According to RPA@r²SCAN, ordered Mg0.75Zn0.25O [Pm, no. 6] has a heat of formation of -2.65 eV/atom. According to rMS-RPBEl, Ti4Ga3 [P6/mmm] has a heat of formation of -0.48 eV/atom. According to MACE-MPA-0 (machine-learned potential), the Mg-Sc-Cu compound Mg2ScCu [F-43m, no. 216] has a heat of formation of -0.07 eV/atom. According to r²SCAN+rVV10, Cs2Ag2TiSe4 [C222] has a heat of formation of -1.11 eV/atom. According to HSE06, the Ti-Cu-Al compound Ti2CuAl8 [P4/mmm, no. 123] (remark: doubtful: it includes the strain energy of another functional's geometry) has a heat of formation of -0.29 eV/atom. According to PET-OMAD-S (machine-learned potential), the magnesium silver indium sulfide Mg2AgInS4 [Cm, no. 8] has a heat of formation of -0.91 eV/atom. According to PET-OMAD-S (machine-learned potential), the magnesium molybdenum arsenide Mg3MoAs4 [Pmn21, no. 31] has a heat of formation of -0.11 eV/atom. At the SevenNet-l3i5+D3(BJ) (machine-learned potential) level, Cs2TeSOF4 [Cm, no. 8] shows a heat of formation of -1.96 eV/atom. According to LDA, the yttrium titanium indium carbide YTi2InC [P4/mmm, no. 123] has a heat of formation of -0.50 eV/atom. According to PBEsol, Sn2Ge3 [Imm2] has a heat of formation of 0.05 eV/atom. According to SevenNet-l3i5 (machine-learned potential), the copper aluminum silicide Cu2AlSi [Fm-3m, no. 225] has a heat of formation of 0.03 eV/atom. At the vdW-DF2 level, Zn3Mg3S2Se4 [Cm, no. 8] shows a heat of formation of -1.17 eV/atom.